1. L12 NbZn<sub>3</sub> [Pm-3m, No. 221]: r2SCAN width of the energy window where the principal components of Re ε differ in sign 0.00 eV, CIELAB chroma C*<sub>ab</sub> 6, lightness L* 67, color coordinate a* 3, CIE b* -5, minimum plasma frequency over polarization directions 4.61 eV
2. Li2Pt2B [P4/mbm]: r2SCAN width of the energy window where the principal components of Re ε differ in sign 0.48 eV, CIELAB chroma C*<sub>ab</sub> 13, lightness L* 59, color coordinate a* 2, CIE b* -13, minimum plasma frequency over polarization directions 4.40 eV